Simulation summary

Calculations on PbZn2Cd2GeO8 (Pmm2) with PBE yield a maximum first-shell bond length around lead of 2.256 Å. Calculations on Pb2FeTaO6 (Pmm2) (-1% biaxial strain in the (010) plane) with PBE (remark: not the ground state) yield a maximum first-shell bond length around lead of 2.861 Å and a (010) out-of-plane strain of 0.795 %. With PBEsol, we obtain for Ti2ZrPb3O9 (Pmm2) (+1.5% uniaxial strain along [100]) a maximum first-shell bond length around lead of 2.911 Å and a strain averaged over the two transverse directions of -0.640 %. With PBE, we obtain for SnPbO3 (Amm2) (+0.75% biaxial strain in the (010) plane) a maximum first-shell bond length around lead of 2.662 Å and a (010) out-of-plane strain of -0.499 %. Calculations on PbBr2 (Cmce) (+1% biaxial strain in the (001) plane) with rev-vdW-DF2 yield a maximum first-shell bond length around lead of 3.066 Å. With PBEsol, we obtain for Pb2TiSnO6 (Pmm2) (+1.5% biaxial strain in the (001) plane) a maximum first-shell bond length around lead of 2.921 Å and a (001) out-of-plane strain of -1.608 %. Calculations on Ga2PbO4 (Cc) (+1.5% biaxial strain in the (001) plane) with PBE yield a maximum first-shell bond length around lead of 2.440 Å and a (001) out-of-plane strain of -0.873 %. Calculations on AuCuCd2Pb2 (F222) (-1.5% uniaxial strain along [001]) with PBE yield a maximum first-shell bond length around lead of 3.882 Å.